Calculated properties

NEt3 adsorbed on amorphous SiO2 with 4.1 F per nm², coverage 0.69 per nm², intact / r2SCAN+rVV10 (remark: one small patch, and a learned potential made the glass; the surface is metastable, as it has a lower form) / deformation energy of the surface 0.03 eV / deformation energy of the adsorbate 0.05 eV / interaction energy of the deformed adsorbate and surface -0.70 eV / nonlocal dispersion term of the adsorption energy -0.51 eV